Within HSE06 on r²SCAN+rVV10 geometries, a slab model of the tetragonal HfO2 (001) surface (P42/nmc, free-standing, 8 cation layers) (hkl in the 3.6 × 3.6 × 5.2 Å cell setting, 2 H2O/25 Å² adsorbed on each face) (remark: not checked against measurements) is found to have an E(parent bulk) − E(monoclinic P21/c bulk) of 154.7 meV per cation. a freestanding (001)-oriented monoclinic Hf0.5Zr0.5O2 (P21/c) thin film with a thickness of 6 cation layers (alternating Hf and Zr planes, in-plane lattice parameters relaxed, as-cut areas used, clean surfaces) was studied in r²SCAN on r²SCAN+rVV10 geometries (remark: not checked against measurements), where its E(parent bulk) − E(monoclinic P21/c bulk) equals 0.3 meV per cation. a polar o-phase (Pca21) ZrO2 (001) film with 6 layers of metal ions and vacuum on both sides ([001] polar axis, two-sided H2O adsorption, 1 per side per 27 Å² cell, sides defined by the as-cut polarization) was studied in LDA on r²SCAN+rVV10 geometries (remark: not checked against measurements), where its E(parent bulk) − E(monoclinic P21/c bulk) equals 40.1 meV per cation.